DFT results

## Cs2Sr3Cl8 (C2/m), interstitial Ag
r2SCAN+rVV10 results
binding energy of one added Ag atom: -2.53 eV

## rhombohedral Ba3NaSbO6 (R-3c, #167)
HSE06 results
net magnetic moment: 0.00 μB/atom

## Sc2GeTe4 (C2/m), Pb on Sc's site
a hydrogen-like model (on r2SCAN+rVV10's band mass) results
remark: a hydrogen-like estimate
defect's acceptor level, above the valence-band top: 0.00 eV
defect's deepest level, from the nearer band edge: 0.00 eV

## hexagonal GaBaGe (P63/mmc, #194)
r²SCAN results
density: 5.55 g/cm³
energy above competing phases: -6 meV/atom
cohesive energy: 3.56 eV/atom
states at Fermi level: 0.45 per eV per atom

## monoclinic AlCsSe2 (C2/c, #15)
HSE06 results
calculated band gap: 3.59 eV

## trigonal Au3RbSe2 (P-3m1, #164)
r2SCAN+rVV10 results
formation energy: -0.44 eV/atom

## monoclinic Ag4K2S3 (C2/m, #12)
r2SCANh results
calculated band gap: 0.94 eV

## hexagonal Tc2Zr (P63/mmc, #194)
PBEsol results
density: 9.54 g/cm³
energy above competing phases: -40 meV/atom
states at Fermi level: 1.01 per eV per atom

## YRh3 (P63/mmc), (0001) surface
r2SCAN+rVV10 results
surface energy: 2.25 J/m2

## Mn3Pd7 (C2/m)
revTPSS results
largest atomic moment: 3.92 μB
magnetisation: 0.00 T
size of the spin polarisation at Fermi level: 0.00 %
lead of parallel spins over the best other order: -87 meV per magnetic atom

## (201) tetragonal WTi2Si2 surface (P4/mbm, #127)
PBEsol results
surface energy: 2.49 J/m2

## tetragonal Pd40Mg8Sb7P (I4/mmm, #139)
r²SCAN results
formation energy: -0.51 eV/atom

## orthorhombic Hf4BN2 (Cmcm, #63)
RPBE results
adsorption energy of O by RPBE: -3.10 eV

## monoclinic Ga2Te3 (Cc, #9)
PBEsol-1/2 results
band gap in PBEsol-1/2: 1.32 eV
experiment: Ga2Te3 (sphalerite type, F-43m): band gap 1.1 eV

## BaSiO3 (P212121), Ga on Si's site
r2SCAN, against HSE06's band edges results
defect's acceptor level, above the valence-band top: 1.81 eV
defect's deepest level, from the nearer band edge: 1.81 eV

## trigonal Y12Si5S28 (P3, #143), neutral S vacancy defect
r²SCAN results
change of the net moment by a vacancy: 0.00 μB

## hexagonal SiP2O7 (P63/m, #176), H at an interstitial site
derived from HSE06, and from the study of a defect (r2SCAN, against HSE06's band edges) results
formation energy of H⁺ at hydrogen's donor level: 2.76 eV

## (010) orthorhombic Ga2PdLu surface (Cmcm, #63)
r²SCAN results
surface energy: 1.29 J/m2

## (110) L12 InNi3 surface
r²SCAN results
surface energy: 1.66 J/m2

## zircon (ZrSiO4)
r²SCAN results
depth of the self-trapped hole's level: 1.26 eV
hole self-trapping energy: 0.324 eV

## PrSc15In16O48 (R3)
r2SCANh results
density: 5.79 g/cm³
energy above competing phases: 49 meV/atom

## orthorhombic Ga6Ba5O14 (Cmc21, #36), Cl at an interstitial site
r²SCAN results
binding energy of one added Cl atom: -1.03 eV
volume that one added Cl atom takes up: 20.4 Å³
change of the cell's net moment with one Cl atom added: 1 μB

## monoclinic In5Ir2Hf4 (P2/m, #10)
r²SCAN results
formation energy: -0.55 eV/atom

## ZnZr8N4 (I4/m), (110) surface
r²SCAN results
work function: 3.63 eV